DFT results

When zirconium telluride (ZrTe2) (R-3m) (-2.4% axial strain in the [11-20] direction) is calculated with r2SCAN+D3(BJ) (remark: without LO-TO splitting), the top zone-centre optical mode is 219 cm-1.
When L21 NbRu2Al (+1.6% axial strain along [001] at fixed cross-section) is calculated with SevenNet-0 (machine-learned potential) (remark: without LO-TO splitting), the top zone-centre optical mode is 255 cm-1.